Computed values

SiOCH, modeled as methylated amorphous SiO₂ with 2.8 Si-CH₃ and 1.4 OH per nm², (3-aminopropyl)triethoxysilane adsorbed, surface cell area 1.45 nm², p = 10 Pa
functional: transition-state theory on ωB97M-V//r2SCAN+rVV10
remark: not checked against measurements; one patch of a glass that a learned potential made; the slab may have a lower form
log10 of the equilibrium site occupancy (fraction of sites) by the intact molecule at 250 °C, neglecting reactions: -3.6

a-InGaZnO₄ (low density, 5.53 g/cc), O atom (bonded to 1 In, 1 Ga and 1 Zn; 2.86 Å from the defect) at an O vacancy holding one H (charge -1; as H on metal; the missing O was bonded to 1 In and 2 Ga; nearest metals Ga at 1.6 Å, In at 2.1 Å, Ga at 2.5 Å, Zn at 3.4 Å and In at 3.5 Å)
functional: LAK on r2SCAN geometries
remark: such values missed their lab check; a learned potential made the glass; metals trap two of the electrons, and in HSE06 such forms are almost never as stable as charge +1; includes a lasting rearrangement of the glass
C_Q(¹⁷O): 4.77 MHz

wurtzite GaN (space group P6₃mc), point defect Tiᵢ, charge +2, spin 1, about C3v symmetry, nucleus: N with 4 Ga at 1.91 to 1.95 Å, 4.14 Å from the atom with the most spin, mean of 3 alike
functional: DD-PBE0 on HSE06 geometries
¹⁴N isotropic hyperfine coupling constant: 1.59 MHz
axial part b of the ¹⁴N hyperfine interaction (A∥ = a_iso + 2b): 0.15 MHz
quadrupolar coupling constant C_Q for nitrogen-14: 0.30 MHz
Voronoi spin population of the atom: 0.005 electrons

the aqueous cleavage of the Si-Ge bond of Si(GeH3)(OH)2-GeH3 (a cluster model of SiGe) by HF2⁻, no further explicit waters, etchant at 1 mol/L, associative path
functional: r2SCAN-D4/SMD//B3LYP-D4
remark: this method missed its lab check; the change with temperature is unreliable; with so few waters the separated reactants lie too high, so the etchant seems too reactive; ωB97M-V's barriers for Ge and SiGe are far above those from measured etch rates
log10 of the reaction rate per bond in 1/s from the Eyring equation at 80 °C with 1 M etchant: 6.5

cubic BAs, point defect Mg_B, charge state -1, free-carrier scattering neglected, defect concentration 1 × 10²⁰ cm⁻³
functional: HSE06 (partly with r2SCAN force constants) + T-matrix and Boltzmann transport
remark: the same calculation in r2SCAN missed its lab check on dopants that give free carriers
κ_lat(200 K): 182 W/m-K
κ_lat(400 K): 113 W/m-K
κ_lat(600 K): 90.8 W/m-K

NiP (space group Pbca), r2SCAN structure, axes a < c < b
functional: LAK + Boltzmann transport with a constant mean free path
remark: the same calculation in r2SCAN missed its lab check; the mean Hall coefficient's sign depends on the scattering that is assumed
weak-field ordinary Hall coefficient at 295 K with the magnetic field along the a axis: 8.67 ×10⁻¹⁰ m³/C
weak-field ordinary Hall coefficient at 295 K with the magnetic field along the b axis: 1.67 ×10⁻¹⁰ m³/C
295 K low-field ordinary Hall coefficient (B along c, electrons negative, holes positive): -9.93 ×10⁻¹⁰ m³/C
ordinary Hall effect (OHE) coefficient averaged over orientations at 295 K (weak field, negative for electrons): 0.135 ×10⁻¹⁰ m³/C

bare (110) face of tungsten, reaction nPrCOOH → C4H7O* + O* + H* (in which further bonds part too; nPrCOOH = butanoic acid), surface cell area 1.13 nm², p = 10 Pa
functional: transition-state theory on r2SCAN+rVV10
remark: this method missed its lab check on sticking probabilities; with estimated vibrations
log10 of the fraction of impinging molecules that react at 250 °C: 0.0

Al₂O₃(0001) (α phase, clean surface), Cl atom (in Cl5Si2; bonded to Si; one of 2 alike) of reacted Si2Cl6 (split into Cl5Si2 (on Al and O) and Cl (on Al)), surface concentration Γ = 0.73 nm⁻²
functional: HSE06 ΔSCF on r2SCAN+rVV10 geometries
remark: its lab check passed, but had no case like this; other products may be lower
Cl 2p3/2 BE (vs. E_vac of the adsorbate-free surface, one-point calibration to experiment): 204.48 eV

amorphous HfO₂ film surface with an areal OH density of 6.7/nm², bis(ethylcyclopentadienyl)ruthenium adsorbed on a full inhibitor layer of 3-hexyne (bound by hexyne + H* → C6H11*; 2.5 per nm²), less one molecule per cell,, surface cell area 1.19 nm²
functional: transition-state theory on optB88-vdW//r2SCAN+rVV10
remark: not checked against measurements; crowded by its periodic images; one patch of a glass that a learned potential made; with estimated vibrations
Arrhenius activation energy E_a,des for desorption of the intact molecule, T = 250 °C: 1.18 eV
lg(k_des/s⁻¹), molecular desorption, T = 150 °C: 4.2
lg(k_des/s⁻¹), molecular desorption, T = 250 °C: 6.9
lg(k_des/s⁻¹), molecular desorption, T = 350 °C: 8.7

Al₃Sc (space group Pm-3m), freestanding [110]-oriented nanowire, 0.47 nm in diameter,, 6-atom Al₄Sc₂ repeat unit, competing spin configuration, largest moment 0.08 μB, sum of moments 0.17 μB
functional: r2SCAN
ΔE per 6-atom cell with respect to the non-spin-polarized state: 0.009 eV

gaseous Sn(allyl)Me3, name: (allyl)trimethyltin
functional: ωB97X-D3(BJ)
shortest center-to-ligand Sn-C distance: 2.134 Å
longest Sn–C distance from the central atom to a ligand: 3.844 Å
smallest ∠(C–Sn–C): 110 °
largest carbon–tin–carbon bond angle: 111 °
smallest C-Sn-allyl angle: 90 degrees
largest C-Sn-allyl angle: 135 degrees

an O vacancy with added NH near the interface of amorphous Al2O3 on amorphous InGaZnO4, 0.2 Å into the amorphous InGaZnO4 from interface 1
functional: r2SCAN
remark: one site in one model; a lower structure may be missing; includes a wider rearrangement of the stack; not checked against measurements
dissociation energy into the defect plus a free NH radical (positive if bound), charge +2 conserved: 2.42 eV